Simulation summary

The point defect N_i in beta-gallium sesquioxide (C2/m) (charge 0, spin 1/2, about C1 symmetry, nucleus: O with 3 Ga at 1.83 to 1.94 Å, 2.88 Å from the atom with the most spin) was studied in PBEsol on HSE06 geometries, where its ¹⁷O hyperfine coupling (A_xx + A_yy + A_zz)/3 equals -5.92 MHz, its A_dip(¹⁷O) (A∥ = A_iso + 2A_dip) equals -2.66 MHz, its ¹⁷O nuclear quadrupole coupling e²Qq/h equals 5.44 MHz and its spin-up minus spin-down electron count in the atom's Voronoi cell equals 0.017 electrons. A nearest-neighbor V_O–V_Hf pair in monoclinic hafnium(IV) oxide (charge -1, spin 1/2, on the O site with 3 Hf at a mean 2.08 Å, about C1 symmetry, nucleus: O with 4 Hf at 2.14 to 2.26 Å, 2.74 Å from the atom with the most spin) was studied in PBEsol on HSE06 geometries (remark: this charge is never the stable one), where its ¹⁷O hyperfine coupling (A_xx + A_yy + A_zz)/3 equals -3.51 MHz, its A_dip(¹⁷O) (A∥ = A_iso + 2A_dip) equals -4.09 MHz, its ¹⁷O nuclear quadrupole coupling e²Qq/h equals -0.80 MHz and its spin-up minus spin-down electron count in the atom's Voronoi cell equals 0.023 electrons. Fe on Zr's site in monoclinic ZrO2 (P21/c) (charge 0, spin 2, about C1 symmetry, nucleus: O with 1 Fe at 1.82 Å and 2 Zr at 2.15 to 2.20 Å, 1.82 Å from the atom with the most spin) was studied in HSE06 (remark: the ground state is unsure), where its ¹⁷O hyperfine coupling (A_xx + A_yy + A_zz)/3 equals -6.28 MHz, its A_dip(¹⁷O) (A∥ = A_iso + 2A_dip) equals 4.25 MHz, its ¹⁷O nuclear quadrupole coupling e²Qq/h equals -5.84 MHz, its EFG asymmetry parameter η equals 0.10, its spin-up minus spin-down electron count in the atom's Voronoi cell equals 0.062 electrons and its integrated s spin density inside the atomic PAW sphere equals 0.003 electrons. Within DD-PBE0 on HSE06 geometries, a nearest-neighbor O_i–S_Si pair in elemental silicon (Si) (charge +1, spin 1/2, about C1 symmetry, nucleus: O with 2 Si at 1.60 to 1.64 Å, part of the defect, 3.88 Å from the atom with the most spin) is found to have a ¹⁷O hyperfine coupling (A_xx + A_yy + A_zz)/3 of -0.51 MHz, an A_dip(¹⁷O) (A∥ = A_iso + 2A_dip) of -0.56 MHz, a ¹⁷O nuclear quadrupole coupling e²Qq/h of -5.02 MHz and a spin-up minus spin-down electron count in the atom's Voronoi cell of 0.005 electrons. The point defect Ca_In in bixbyite diindium trioxide (Ia-3) (charge 0, spin 1/2, on the In site with 6 O at a mean 2.18 Å, about C1 symmetry, nucleus: O with 4 In at 2.12 to 2.25 Å, 2.71 Å from the atom with the most spin) was studied in DD-PBE0 on HSE06 geometries (remark: a lower, rearranged state exists), where its ¹⁷O hyperfine coupling (A_xx + A_yy + A_zz)/3 equals -7.40 MHz, its A_dip(¹⁷O) (A∥ = A_iso + 2A_dip) equals -16.2 MHz, its ¹⁷O nuclear quadrupole coupling e²Qq/h equals -2.61 MHz and its spin-up minus spin-down electron count in the atom's Voronoi cell equals 0.091 electrons. Within r2SCAN on HSE06 geometries, a nearest-neighbor V_O–Al_Ti pair in rutile titanium(IV) oxide (P42/mnm) (charge 0, spin 1/2, about C1 symmetry, nucleus: O with 2 Ti at 1.81 to 2.08 Å and 1 Al at 1.86 Å, 2.08 Å from the atom with the most spin) (remark: in a test radical the isotropic part was over 25% off the all-electron value) is found to have a ¹⁷O hyperfine coupling (A_xx + A_yy + A_zz)/3 of 1.09 MHz and an A_dip(¹⁷O) (A∥ = A_iso + 2A_dip) of -0.82 MHz. Within HSE06, a nearest-neighbor H_i–P_Si pair in alpha-quartz silicon(IV) oxide (charge -1, spin 1/2, about C1 symmetry, nucleus: O with 1 Si at 1.59 Å and 1 P at 1.77 Å, 1.77 Å from the atom with the most spin) (remark: this charge is never the stable one) is found to have a ¹⁷O hyperfine coupling (A_xx + A_yy + A_zz)/3 of -90.9 MHz, an A_dip(¹⁷O) (A∥ = A_iso + 2A_dip) of -14.6 MHz, a ¹⁷O nuclear quadrupole coupling e²Qq/h of -6.79 MHz, an EFG asymmetry parameter η of 0.40, a spin-up minus spin-down electron count in the atom's Voronoi cell of 0.100 electrons and an integrated s spin density inside the atomic PAW sphere of 0.010 electrons. Within PBEsol on HSE06 geometries, the point defect C_O in monoclinic hafnium zirconate (HfZrO4) (Pc) (polar orthorhombic phase, Hf and Zr in alternate (001) planes, charge +3, spin 1/2, on the O site with 2 Hf and 2 Zr at a mean 2.19 Å, about C1 symmetry, nucleus: O with 2 Zr at 2.12 to 2.30 Å and 2 Hf at 2.12 to 2.33 Å, 2.76 Å from the atom with the most spin) is found to have a ¹⁷O hyperfine coupling (A_xx + A_yy + A_zz)/3 of -10.7 MHz, an A_dip(¹⁷O) (A∥ = A_iso + 2A_dip) of -4.97 MHz and a spin-up minus spin-down electron count in the atom's Voronoi cell of 0.036 electrons. Within DD-PBE0 on HSE06 geometries, a nearest-neighbor H_i–Si_Al pair in α-aluminum(III) oxide (charge +1, spin 1/2, about C1 symmetry, nucleus: O with 4 Al at 1.86 to 1.99 Å and 1 H at 2.02 Å, 2.02 Å from the atom with the most spin) (remark: this charge is never the stable one) is found to have a ¹⁷O hyperfine coupling (A_xx + A_yy + A_zz)/3 of -44.0 MHz, an A_dip(¹⁷O) (A∥ = A_iso + 2A_dip) of -10.4 MHz, a ¹⁷O nuclear quadrupole coupling e²Qq/h of 2.22 MHz and a spin-up minus spin-down electron count in the atom's Voronoi cell of 0.056 electrons. The point defect Mg_Ti in tetragonal strontium titanium trioxide (I4/mcm) (charge -1, spin 1/2, about C1 symmetry, nucleus: O with 2 Ti at 1.88 to 2.03 Å and 2 Sr at 2.63 to 2.66 Å, 2.77 Å from the atom with the most spin) was studied in PBEsol on HSE06 geometries (remark: this charge is never the stable one; some of the distortion may be the host's own), where its ¹⁷O hyperfine coupling (A_xx + A_yy + A_zz)/3 equals -1.27 MHz, its A_dip(¹⁷O) (A∥ = A_iso + 2A_dip) equals -4.99 MHz, its ¹⁷O nuclear quadrupole coupling e²Qq/h equals -0.95 MHz and its spin-up minus spin-down electron count in the atom's Voronoi cell equals 0.030 electrons. Within r2SCAN on HSE06 geometries, a nearest-neighbor V_Zn–Sn_In pair in monoclinic indium gallium zinc oxide (InGaZnO4) (P2/m) (Ga and Zn ordered in rows, charge 0, spin 1/2, on the In site with 6 O at a mean 2.19 Å, about C1 symmetry, nucleus: O with 2 Ga at 1.89 to 1.91 Å and 1 Zn at 2.04 Å, 2.71 Å from the atom with the most spin) (remark: this charge is never the stable one; in a test radical the isotropic part was over 25% off the all-electron value) is found to have a ¹⁷O hyperfine coupling (A_xx + A_yy + A_zz)/3 of -2.14 MHz and an A_dip(¹⁷O) (A∥ = A_iso + 2A_dip) of -6.73 MHz. Within HSE06, the point defect B_Si in hafnon (hafnium(IV) silicate) (charge 0, spin 1/2, about Cs symmetry, nucleus: O with 1 B at 1.45 Å and 2 Hf at 2.14 to 2.22 Å, 2.5 Å from the atom with the most spin, mean of 2 alike) is found to have a ¹⁷O hyperfine coupling (A_xx + A_yy + A_zz)/3 of -3.96 MHz, an A_dip(¹⁷O) (A∥ = A_iso + 2A_dip) of -7.87 MHz, a ¹⁷O nuclear quadrupole coupling e²Qq/h of -4.01 MHz, an EFG asymmetry parameter η of 0.51, a spin-up minus spin-down electron count in the atom's Voronoi cell of 0.043 electrons and an integrated s spin density inside the atomic PAW sphere of 0.001 electrons. A nearest-neighbor V_Zn–N_O pair in zinc monoxide (ZnO) (charge -2, spin 1/2, about Cs symmetry, nucleus: O with 4 Zn at 1.95 to 2.03 Å, 3.06 Å from the atom with the most spin, mean of 2 alike) was studied in HSE06, where its ¹⁷O hyperfine coupling (A_xx + A_yy + A_zz)/3 equals -12.4 MHz, its A_dip(¹⁷O) (A∥ = A_iso + 2A_dip) equals -3.21 MHz, its ¹⁷O nuclear quadrupole coupling e²Qq/h equals 0.60 MHz, its EFG asymmetry parameter η equals 0.32, its spin-up minus spin-down electron count in the atom's Voronoi cell equals 0.018 electrons and its integrated s spin density inside the atomic PAW sphere equals 0.002 electrons. Within DD-PBE0 on HSE06 geometries, the point defect N_O in rutile tin(IV) oxide (P42/mnm) (charge +2, spin 1/2, about C1 symmetry, nucleus: O with 1 N at 1.40 Å and 3 Sn at 2.20 to 2.44 Å, 1.4 Å from the atom with the most spin) (remark: this charge is never the stable one) is found to have a ¹⁷O hyperfine coupling (A_xx + A_yy + A_zz)/3 of -9.91 MHz, an A_dip(¹⁷O) (A∥ = A_iso + 2A_dip) of -20.1 MHz, a ¹⁷O nuclear quadrupole coupling e²Qq/h of -13.0 MHz and a spin-up minus spin-down electron count in the atom's Voronoi cell of 0.105 electrons. Within HSE06, the point defect V_La in hexagonal lanthanum sesquioxide (P-3m1) (charge 0, spin 1/2, about C1 symmetry, nucleus: O with 1 O at 1.33 Å and 2 La at 2.63 to 2.84 Å, part of the defect and with the most spin) (remark: a lower, rearranged state exists; the state is in doubt) is found to have a ¹⁷O hyperfine coupling (A_xx + A_yy + A_zz)/3 of -42.8 MHz, an A_dip(¹⁷O) (A∥ = A_iso + 2A_dip) of -97.8 MHz, a ¹⁷O nuclear quadrupole coupling e²Qq/h of 17.0 MHz, an EFG asymmetry parameter η of 0.67, a spin-up minus spin-down electron count in the atom's Voronoi cell of 0.570 electrons and an integrated s spin density inside the atomic PAW sphere of 0.009 electrons. O on N's site next to a vacancy of Ga in wurtzite GaN (P63mc) (charge +1, spin 3/2, about Cs symmetry, nucleus: O with 3 Ga at 1.91 to 1.92 Å, part of the defect, 3.57 Å from the atom with the most spin) was studied in r2SCAN on HSE06 geometries (remark: a state with opposed spins is lower; the ground state is unsure; in a test radical the isotropic part was over 25% off the all-electron value), where its ¹⁷O hyperfine coupling (A_xx + A_yy + A_zz)/3 equals -1.26 MHz and its A_dip(¹⁷O) (A∥ = A_iso + 2A_dip) equals -0.99 MHz. Within PBEsol on HSE06 geometries, the point defect Cu_Ge in rutile germanium(IV) oxide (P42/mnm) (charge -1, spin 1, about D2h symmetry, nucleus: O with 3 Ge at 1.89 Å, 4.35 Å from the atom with the most spin, mean of 2 alike) is found to have a ¹⁷O hyperfine coupling (A_xx + A_yy + A_zz)/3 of -5.51 MHz, an A_dip(¹⁷O) (A∥ = A_iso + 2A_dip) of -1.73 MHz, a ¹⁷O nuclear quadrupole coupling e²Qq/h of 7.85 MHz and a spin-up minus spin-down electron count in the atom's Voronoi cell of 0.019 electrons. Within DD-PBE0 on HSE06 geometries, a nearest-neighbor O_i–O_C pair in 4H-carborundum (P63mc) (4H polytype, charge +1, spin 1/2, on the hexagonal site of C, about Cs symmetry, nucleus: O with 1 C at 1.43 Å and 1 Si at 1.59 Å, part of the defect, 2.39 Å from the atom with the most spin) (remark: this charge is never the stable one) is found to have a ¹⁷O hyperfine coupling (A_xx + A_yy + A_zz)/3 of -32.0 MHz, an A_dip(¹⁷O) (A∥ = A_iso + 2A_dip) of -3.35 MHz, a ¹⁷O nuclear quadrupole coupling e²Qq/h of -8.22 MHz and a spin-up minus spin-down electron count in the atom's Voronoi cell of 0.029 electrons.